DFT results

When a cubic RbH(100)/tetragonal Cu₂ZnGeTe₄(001) stack is calculated with r2SCAN+rVV10, the work of separation is 0.843 J/m², the shortest distance across is 1.61 Å and the interface dipole is -2.61 eV.
When the trigonal ZrS₂(0001)/hexagonal YCuO₂(112̄0) heterojunction is calculated with r2SCAN+rVV10 with HSE06 band edges, the valence offset (film less substrate) is -0.578 eV and the conduction offset (film less substrate) is -2.83 eV.
We ran r2SCAN+rVV10 with HSE06 band edges on the cubic C(110)/orthorhombic GdAlO₃(100) heterojunction, coincidence cell 2 (remark: 4f levels left out) and found that its valence offset (film less substrate) is 1.58 eV and its conduction offset (film less substrate) is 0.0514 eV.
We ran r2SCAN+rVV10 on Pnma TiB(001) on R3m RbIO3(11-20) and found that its shortest distance across is 1.41 Å and its interface dipole is -0.518 eV.
We ran r2SCAN+rVV10 on a hexagonal Mg(101̄1)/hexagonal KSnAs(101̄0) stack (remark: this method failed a lab check: work of separation) and found that its work of separation is 0.723 J/m².
When the trigonal ZrSe₂(0001)/hexagonal ZnO(0001)B heterojunction, coincidence cell 2 is calculated with r2SCAN+rVV10 with HSE06 band edges, the valence offset (film less substrate) is 0.403 eV and the conduction offset (film less substrate) is -1.27 eV.
We ran r2SCAN+rVV10 on an orthorhombic HfSi(210)/trigonal SiO₂(101̄0) stack and found that its shortest distance across is 2.06 Å.
We ran r2SCAN+rVV10 on Fm-3m ThN(111) on P-3m1 La2O2S(0001) and found that its shortest distance across is 2.41 Å and its interface dipole is 2.64 eV.
We ran r2SCAN+rVV10 with HSE06 band edges on the orthorhombic CaZrO₃(010)/cubic LiF(100) heterojunction and found that its valence offset (film less substrate) is 3.07 eV and its conduction offset (film less substrate) is -3.15 eV.
When a tetragonal Gd₂BiO₂(001)/tetragonal BaSrTi₂O₆(110) [perovskite (100)] stack is calculated with r2SCAN+rVV10, the shortest distance across is 2.60 Å and the interface dipole is -0.114 eV.
When CrRh in contact with a-ZrO₂ is calculated with r²SCAN (remark: a learned potential made the glass), the work function of the parted electrode is 4.32 eV and the unrelaxed work of separation is 2.56 J/m².
We ran r2SCAN+rVV10 with HSE06 band edges on cubic Al(100) on cubic K₂Pt(111) (remark: this method failed a lab check: a barrier's change between two metals on one substrate) and found that its electron barrier is 1.59 eV and its hole barrier is 0.239 eV.
We ran r2SCAN+rVV10 on phosphorene/SnSe₂ bilayer (remark: unreliable, as it has next to no gap) and found that its binding energy is 16.2 meV/Å², its spacing is 3.43 Å and its interface dipole is -0.107 eV.
We ran r2SCAN+rVV10 on a tetragonal ThSiO₄(110)/tetragonal Ca₄P₂O(001) stack and found that its work of separation is 0.830 J/m², its shortest distance across is 2.22 Å and its interface dipole is 0.416 eV.
When the tetragonal CdGeAs₂(100)/cubic Rb₂PbCl₆(111) heterojunction is calculated with r2SCAN+rVV10 with HSE06 band edges, the valence offset (film less substrate) is 1.92 eV and the conduction offset (film less substrate) is 0.0979 eV.
We ran r2SCAN+rVV10 with HSE06 band edges on cubic TaC(100) on triclinic HfZrO₄(001) [baddeleyite (001)] (remark: this method failed a lab check: a barrier's change between two metals on one substrate) and found that its electron barrier is 1.61 eV and its hole barrier is 3.76 eV.